First-principles data

SnPtS2Se2 (Pm), sheet, 1 layer by r2SCAN+rVV10 (remark: doubtful) → electron affinity (EA) 4.7 eV
Ge3Si11 (R3m), neutral Si vacancy (site 5 of 11), 42-atom cell by PBEsol → calculated occupied-unoccupied gap 0.000 eV
Ni, (10-10) film, about 9 Å thick, with Au for the outermost Ni by revPBE → magnetization M 0.5 μ_B/atom
ordered PbHf0.5Ti0.5O3 (I4/m) by r2SCAN → volume per atom 13 Å³/atom